DFT results

Q: What does r2SCAN give for monoclinic ordered Sn0.2Ge0.8 [C2/m] (remark: doubtful)?
A: The D(E) averaged from about 0.2 eV below to about 0.2 eV above EF is 0.022 states/eV per atom.

Task: estimate the PBEsol result for the rhombohedral CoFe(11-20) surface [R-3m] (5.0 Å thick film) (remark: doubtful).
Answer: D(E) averaged from about 0.2 eV below to about 0.2 eV above EF 1.130 states/eV per atom and spin polarisation in the vicinity of the Fermi level -66.24 %